DFT results

the reaction CHNC* + O* → CNC* + OH* on Co(0001)
functional: r2SCAN+rVV10//rev-vdW-DF2
remark: not checked against measurements
reaction energy at infinite separation of the adsorbed species: 0.31 eV

the reaction CH2OH* → CHOH* + H* on Si-terminated NbSi2(10-12)
functional: rev-vdW-DF2
remark: not checked against measurements; the surface itself rearranges
reaction energy at infinite separation of the adsorbed species: 0.30 eV

amorphous SiO2 with 4.1 OH per nm², reaction Ru(tmm)(CO)3 → Ru(tmm)(CO)2* + CO (Ru(tmm)(CO)3 = tricarbonyl(trimethylenemethane)ruthenium), 1.45 nm² cell
functional: r2SCAN+rVV10
remark: not checked against measurements; one patch of a glass that a learned potential made; the slab has a lower form
reaction energy from the separated reactants to the adsorbed products: 0.85 eV
ΔE, separated reactants → separated products: 0.93 eV
E_des of the gaseous product: 0.08 eV

reaction Co(CH3CH(CH2)NC(CH3)NCH(CH3)CH3)(iPr-amd)* → Co(iPr-amd)* + CH3CH(CH2)NC(CH3)NCH(CH3)CH3* on Co/Si-terminated CoSi(100), iPr-amd: N,N'-diisopropylacetamidinate
functional: RPBE//rev-vdW-DF2
remark: this method puts whole depositions too far uphill
reaction energy at infinite separation of the adsorbed species: -1.25 eV

reaction H2* + I* → HI* + H* on Si-terminated hexagonal MoSi2(10-11)
functional: rev-vdW-DF2
remark: not checked against measurements; the surface itself rearranges
reaction energy at infinite separation of the adsorbed species: 0.86 eV

BH3* → BH2* + H* on Ru(0001) precovered with 11.8 F/nm², A = 1.02 nm²
functional: rev-vdW-DF2
remark: not checked against measurements
reaction energy at infinite separation of the adsorbed species: 0.48 eV

N(CH3)2 loss from MoO(N(CH3)2)* to give MoO* + N(CH3)2* on molybdenum (111)
functional: RPBE//rev-vdW-DF2
remark: this method puts whole depositions too far uphill
reaction energy at infinite separation of the adsorbed species: 0.34 eV

CoI(ads) → Co(ads) + I(ads) on mixed Al/Co-terminated CoAl(110)
functional: RPBE//rev-vdW-DF2
remark: this method puts whole depositions too far uphill; the program warned about an electronic state; may include the slab's own magnetism
reaction energy at infinite separation of the adsorbed species: -0.31 eV

amorphous Ta2O5 surface with an OH density of 4.7 nm⁻², reaction Hf(NMe2)4 → HfC8H24N4(H2)* (in which the surface's O-H bond parts, with what it took from the surface in brackets; Hf(NMe2)4 = tetrakis(dimethylamido)hafnium) at a full inhibitor layer of trimethoxy(propyl)silane (bound by Si(nPr)(OMe)3 + H* → SiC5H13O2* + CH4O; 1.6 per nm²), supercell area of 1.27 nm²
functional: HSE06-D3(BJ)//r2SCAN+rVV10
remark: not checked against measurements; one patch of a glass that a learned potential made; the slab has a lower form
reaction energy from the separated reactants to the adsorbed products: -0.85 eV

Cl atom transfer from adsorbed SiCl2 to the Si-terminated CoSi2(111) surface, leaving SiCl*
functional: r2SCAN+rVV10//rev-vdW-DF2
remark: not checked against measurements
reaction energy at infinite separation of the adsorbed species: -0.22 eV

I atom transfer from adsorbed Al(CH3)3I to the Al-terminated Al3Ti(110) surface, leaving Al(CH3)3*
functional: optB88-vdW//rev-vdW-DF2
remark: this method puts whole depositions too far uphill
reaction energy at infinite separation of the adsorbed species: -0.23 eV

reaction cyclo[C(CH3)N(CH3)SiHN(CH3)]* → SiHN(C(CH3)(NCH3))(CH3)* on Ir(111)
functional: RPBE//rev-vdW-DF2
remark: not checked against measurements
reaction energy at infinite separation of the adsorbed species: -0.13 eV